First-principles data

At the HSE06 level, the (110) face of CdSnHg₂Se₄ in Pmn2₁, No. 31 (thickness t = 11.4 Å) shows an ionization potential (IP) of 5.30 eV.

According to HISS, the (100) face of SrS₃ in Aea2, No. 41 (thickness t = 10.1 Å) has an ionization potential (IP) of 5.43 eV.

At the r2SCAN level, the (110) face of SnGe₃ in I4̄2d, No. 122 (6.3 Å film with H-terminated surfaces) shows an ionization potential (IP) of 4.72 eV.

At the BEEF-vdW level, a sheet of TiGeTe4 in Cmc21 (1 layer) shows an ionization potential (IP) of 4.81 eV.

At the HSE06 level, the (001) face of BaCaSn in Pnma, No. 62 (thickness t = 9.6 Å) shows an ionization potential (IP) of 2.53 eV.

According to WC, the (112̄0) face of Mg₂Zn₃S₃Te₂ in R3m, No. 160 (thickness t = 6.1 Å) has an ionization potential (IP) of 5.53 eV.

At the HISS level, the (010) surface of InAl2As3 in Pmn21 (12.4 Å film) shows an ionization potential (IP) of 5.72 eV.

At the sX-LDA level, the (112̄0) face of ZnAl₄As₄Se in R3m, No. 160 (thickness t = 4.0 Å) shows an ionization potential (IP) of 6.13 eV.

At the PBEsol+D3(BJ) level, the (111) face of antifluorite Ca₂Sn (thickness t = 8.6 Å) shows an ionization potential (IP) of 2.25 eV.

According to HISS, the (112̄0) face of BaThSb₂ in R3̄m, No. 166 (thickness t = 9.2 Å) has an ionization potential (IP) of 3.99 eV.

At the HISS level, the (112̄0) face of ScCuOS in R3̄m, No. 166 (thickness t = 3.6 Å) shows an ionization potential (IP) of 5.97 eV.

According to LDA, a 2D form of TiSnS₃Se in Pm, No. 6 (number of layers: 2) (remark: doubtful) has an ionization potential (IP) of 6.15 eV.

At the HSE06 level, the (11-20) surface of Th2N2S in P-3m1 (4.0 Å film) shows an ionization potential (IP) of 4.44 eV.

According to PBEsol, the (100) face of CuSbSe in Pmn2₁, No. 31 (thickness t = 3.8 Å) has an ionization potential (IP) of 4.61 eV.

At the PBEsol level, the (112̄0) face of GaB₃N₃P in P3m1, No. 156 (thickness t = 7.2 Å) shows an ionization potential (IP) of 4.68 eV.

According to PBEsol, the (010) surface of Sc3GaAlN5 in Imm2 (8.8 Å film) has an ionization potential (IP) of 4.07 eV.